Simulation summary

formula & symmetry & method & result \\
\hline
glaserite-type MoO4Tl2 & - & r2SCAN shifted to the HSE06 gap & refractive index at long wavelengths 2.13; electronic permittivity 4.53; refractive index at 589 nm 2.21; birefringence at long wavelengths 0.001; birefringence at 589 nm 0.013; Abbe number 20 \\
Cr2MnO8Pt & Cmmm & r2SCAN+U & sizes of spin moments (with spin-orbit coupling, Mn) 2.44 μB; sizes of spin moments (with spin-orbit coupling, Pt) 0.15 μB; sizes of spin moments (with spin-orbit coupling, Cr) 1.99 μB; sizes of spin moments (with spin-orbit coupling, O) 0.10 μB; net spin moment (with spin-orbit coupling) 1.03 μB per formula unit \\
AgHgSe & C2/m & r2SCAN+rVV10 shifted to the HSE06 gap & refractive index at 589 nm (along b) 3.26; refractive index at 589 nm (at 47° from c) 3.37; refractive index at 589 nm (at 34° from a) 5.73 \\
Al6Ga2Rh & P-62m & r2SCAN meta-GGA & wavelength (dip in reflectance) 450 nm; reflectance (dip in reflectance) 68 % \\
S6Sn2Te & P-31m & r2SCAN+rVV10 & electron mass (in the ab plane) 0.58 m_e; electron mass (along c) 0.93 m_e \\
SnSr2Te4 & Ama2 & r2SCAN+rVV10 & energy above hull 48 meV/atom; cohesive energy 3.68 eV/atom; density 5.17 g/cm³; formation energy with spin-orbit coupling -1.196 eV/atom \\
Hf2RuV3 & R-3m & r2SCAN meta-GGA & elastic constant (C11) 254 GPa; elastic constant (C12) 140 GPa; elastic constant (C13) 153 GPa; elastic constant (C33) 285 GPa; elastic constant (C44) 64.0 GPa; elastic constant (C14) 5.9 GPa \\
ClF4Ir & P21 & r2SCAN+rVV10 & net magnetic moment 0.0 μB/atom \\
C15H13BrO3S & P21 & r2SCAN+rVV10 shifted to the HSE06 gap & refractive index at 589 nm (at 33° from c) 1.93; refractive index at 589 nm (along b) 2.02; refractive index at 589 nm (at 37° from a) 2.47 \\
EuO6SbSr2 & R-3 & r2SCAN meta-GGA & calculated least direct gap 0.63 eV; calculated band gap with spin-orbit coupling 0.53 eV \\
Rb3Sr2BiO6 & C2/m & r2SCAN meta-GGA & field gradient Vzz (Sr) 9.59 ×10²¹ V/m²; field gradient's asymmetry (Sr) 0.04; quadrupole coupling size (Sr) 70.7 MHz; highest NQR line (Sr) 11.8 MHz; field gradient Vzz (Bi) 4.85 ×10²¹ V/m²; field gradient's asymmetry (Bi) 0.19 \\
Bi5SiY8 & I-4 & r2SCAN+rVV10 & mean Bader charge (Y) 1.47 e; mean Bader charge (Si) -2.37 e; mean Bader charge (Bi) -1.88 e \\
KMgVO4 & R-3 & r2SCAN meta-GGA & formation energy -2.7 eV/atom \\
ordered PtCd0.5Zn0.5 & P4/mmm & r2SCAN meta-GGA & mean interband ε2 from 800 to 2500 nm 14 \\
FeMg30NiO32 & P4/mmm & r2SCAN+U & site moments (Ni) -1.69 μB; site moments (Fe) 3.44 μB \\
C9H8O2S & P21 & r2SCAN+rVV10 & electrons per atom (filled shells, S 3p) 1.7; band centre from the valence band top (filled shells, S 3p) -6.59 eV \\
GaRu4Ti5 & P4/mmm & r2SCAN meta-GGA & reflectance (450 nm) 59 %; reflectance (550 nm) 58 %; reflectance (633 nm) 57 %; reflectance (650 nm) 57 % \\
LaSc4 & I4/m & r2SCAN meta-GGA & states at the Fermi level per eV per atom of its element (La 5d) 1.39; states at the Fermi level per eV per atom of its element (La 4f) 0.18; states at the Fermi level per eV per atom of its element (Sc 3d) 1.28 \\
C11H10N2O2 & Cc & r2SCAN with spin–orbit coupling & r2SCAN gap with the coupling 3.28 eV \\
B2GdIr3 & P6/mmm & r2SCAN meta-GGA & formation energy -0.7 eV/atom \\
CuNaPS4 & I4/mcm & r2SCAN meta-GGA & mean Bader basin volume (Na) 10.3 Å³; mean Bader basin volume (Cu) 15.5 Å³; mean Bader basin volume (P) 10.0 Å³; mean Bader basin volume (S) 30.2 Å³ \\
BaPdAuGaSn & P4/nmm & r2SCAN meta-GGA & quadrupole coupling size (Pd) 168 MHz; highest NQR line (Pd) 50.3 MHz; field gradient Vzz (Ga) -3.32 ×10²¹ V/m²; field gradient's asymmetry (Ga) 0.00; quadrupole coupling size (Ga) 13.7 MHz; highest NQR line (Ga) 6.87 MHz \\
As3CSc8Se4 & R-3m & r2SCAN meta-GGA & absorption of a small sphere in water (400 to 700 nm) 12 μm²/μm³; absorption of a small sphere in water (700 to 1350 nm) 11 μm²/μm³ \\
F10NpRb4 & I4/m & HSE06 hybrid DFT & calculated band gap 1.1 eV \\